We ran rev-vdW-DF2 on an ordered monolayer of the thiol C4H10S (R-SH → RS* + ½ H2, R = butyl) on pristine Co(0001) (packing density 3.81 molecules/nm², 1 per supercell) (remark: not checked against measurements; uncertain by about 0.2 μB) and found that its change in the ferromagnetic slab's spin moment on coating is -0.6 μB per molecule.